Computed values

Lu-doped polar orthorhombic Hf$_{0.5}$Zr$_{0.5}$O$_2$ (Pca2₁) with Lu on 6.25% of cation sites and charge-compensating vacancies on 1.56% of O sites, unstressed, one Hf$_{15}$Zr$_{15}$Lu$_2$O$_{63}$ special quasi-random structure, single-domain, long axis labelled 1, positive 3 along the polarization relative to the fluorite parent phase / r2SCAN+rVV10 / frozen-ion piezoelectric stress coefficient e33 0.60 C/m² / ionic contribution to the piezoelectric coefficient e33 -1.95 C/m² / elastic constant C33 without internal-strain relaxation 432 GPa
wz-ZnO:Na,B with 4.17% Na and 4.17% B as percentages of all cation sites, fully relaxed, single Zn$_{44}$Na$_2$B$_2$O$_{48}$ SQS, single domain / r2SCAN+rVV10 / frozen-ion piezoelectric stress coefficient e33 -0.65 C/m² / ionic contribution to the piezoelectric coefficient e33 1.91 C/m² / elastic constant C33 without internal-strain relaxation 318 GPa
wz-AlN:Ca,V with 8.33% Ca and 4.17% V as percentages of all cation sites, fully relaxed, single Al$_{42}$Ca$_4$V$_2$N$_{48}$ SQS, single domain / r2SCAN+rVV10 / frozen-ion piezoelectric stress coefficient e33 -0.49 C/m² / ionic contribution to the piezoelectric coefficient e33 2.07 C/m² / elastic constant C33 without internal-strain relaxation 425 GPa
Si-doped polar orthorhombic Hf$_{0.5}$Zr$_{0.5}$O$_2$ (Pca2₁) with Si on 6.25% of cation sites, (111) thin film under -2% epitaxial strain, equal biaxial, one Hf$_{15}$Zr$_{15}$Si$_2$O$_{64}$ SQS supercell, single-domain, Cartesian 1 along the longest lattice vector of the polar cell, 3 along +P with fluorite as the zero of polarization / r2SCAN+rVV10 / frozen-ion piezoelectric stress coefficient e33 0.54 C/m² / ionic contribution to the piezoelectric coefficient e33 -2.95 C/m² / elastic constant C33 without internal-strain relaxation 476 GPa
wz-AlN:Li,Si with 4.17% Li and 8.33% Si as percentages of all cation sites, fully relaxed, single Al$_{42}$Si$_4$Li$_2$N$_{48}$ SQS, single domain / r2SCAN+rVV10 / frozen-ion piezoelectric stress coefficient e33 -0.43 C/m² / ionic contribution to the piezoelectric coefficient e33 1.92 C/m² / elastic constant C33 without internal-strain relaxation 477 GPa
w-AlN:Gd with Gd at 41.7% of cation sites, fully relaxed, single Al$_{28}$Gd$_{20}$N$_{48}$ SQS, single domain / r2SCAN+rVV10 / frozen-ion piezoelectric stress coefficient e33 -0.60 C/m² / ionic contribution to the piezoelectric coefficient e33 2.50 C/m² / elastic constant C33 without internal-strain relaxation 331 GPa
w-Al$_{0.75}$Sc$_{0.25}$N:In with In at 4.17% of cation sites, fully relaxed, single Al$_{34}$Sc$_{12}$In$_2$N$_{48}$ SQS, single domain / r2SCAN+rVV10 / frozen-ion piezoelectric stress coefficient e33 -0.53 C/m² / ionic contribution to the piezoelectric coefficient e33 2.64 C/m² / elastic constant C33 without internal-strain relaxation 387 GPa
polar orthorhombic (Pca21) ZrO$_2$ with Ga on 3.12% of the cation sites and F on 1.56% of the anion sites, unstressed, one Zr$_{31}$GaO$_{63}$F special quasi-random structure, single-domain, long axis labelled 1, positive 3 along the polarization relative to the fluorite parent phase / r2SCAN+rVV10 / frozen-ion piezoelectric stress coefficient e33 0.64 C/m² / ionic contribution to the piezoelectric coefficient e33 -2.34 C/m² / elastic constant C33 without internal-strain relaxation 426 GPa
Sc-doped polar orthorhombic HfO$_2$ (Pca2₁) with Sc on 6.25% of cation sites and charge-compensating vacancies on 1.56% of O sites, (001) thin film under +3% epitaxial strain, equal biaxial, one Hf$_{30}$Sc$_2$O$_{63}$ SQS supercell, single-domain, Cartesian 1 along the longest lattice vector of the polar cell, 3 along +P with fluorite as the zero of polarization / r2SCAN+rVV10 / frozen-ion piezoelectric stress coefficient e33 0.51 C/m² / ionic contribution to the piezoelectric coefficient e33 -2.86 C/m² / elastic constant C33 without internal-strain relaxation 417 GPa
Ca-doped polar orthorhombic ZrO$_2$ (Pca2₁) with Ca on 3.12% of cation sites and charge-compensating vacancies on 1.56% of O sites, (111) thin film under -3% epitaxial strain, equal biaxial, one Zr$_{31}$CaO$_{63}$ SQS supercell, single-domain, Cartesian 1 along the longest lattice vector of the polar cell, 3 along +P with fluorite as the zero of polarization / r2SCAN+rVV10 / frozen-ion piezoelectric stress coefficient e33 0.61 C/m² / ionic contribution to the piezoelectric coefficient e33 -3.47 C/m² / elastic constant C33 without internal-strain relaxation 447 GPa
Pca2₁ HfO$_2$, (101) thin film under +2% epitaxial strain, equal biaxial, single-domain, Cartesian 1 along the longest lattice vector, 3 along +P with fluorite as the zero of polarization / r2SCAN+rVV10 / frozen-ion piezoelectric stress coefficient e33 0.61 C/m² / ionic contribution to the piezoelectric coefficient e33 -2.06 C/m² / elastic constant C33 without internal-strain relaxation 441 GPa
w-AlN:In with In at 16.7% of cation sites, (0001) layer biaxially strained by 0%, one quasi-random Al$_{40}$In$_8$N$_{48}$ structure, one polar domain / r2SCAN+rVV10 / frozen-ion piezoelectric stress coefficient e33 -0.52 C/m² / ionic contribution to the piezoelectric coefficient e33 1.89 C/m² / elastic constant C33 without internal-strain relaxation 450 GPa
wurtzite Al0.75Sc0.25N with Mg on 2.08% of the cation sites and Zr on 2.08% of the cation sites, stress-free, one quasi-random Al34Sc12ZrMgN48 cell, single domain / r2SCAN+rVV10 / frozen-ion piezoelectric stress coefficient e33 -0.50 C/m² / ionic contribution to the piezoelectric coefficient e33 2.77 C/m² / elastic constant C33 without internal-strain relaxation 381 GPa
wurtzite GaN with Y on 16.7% of the cation sites, stress-free, one quasi-random Ga40Y8N48 cell, single domain / r2SCAN+rVV10 / frozen-ion piezoelectric stress coefficient e33 -0.86 C/m² / ionic contribution to the piezoelectric coefficient e33 2.22 C/m² / elastic constant C33 without internal-strain relaxation 388 GPa
w-GaN:Sc with Sc at 25% of cation sites, (0001) layer biaxially strained by -3%, one quasi-random Ga$_{36}$Sc$_{12}$N$_{48}$ structure, one polar domain / r2SCAN+rVV10 / frozen-ion piezoelectric stress coefficient e33 -1.04 C/m² / ionic contribution to the piezoelectric coefficient e33 1.77 C/m² / elastic constant C33 without internal-strain relaxation 427 GPa
Sc,Ta-codoped polar orthorhombic ZrO$_2$ (Pca2₁) with 6.25% Sc and 6.25% Ta on the cation sites, unstressed, one Zr$_{28}$Sc$_2$Ta$_2$O$_{64}$ special quasi-random structure, single-domain, long axis labelled 1, positive 3 along the polarization relative to the fluorite parent phase / r2SCAN+rVV10 / frozen-ion piezoelectric stress coefficient e33 0.66 C/m² / ionic contribution to the piezoelectric coefficient e33 -2.30 C/m² / elastic constant C33 without internal-strain relaxation 427 GPa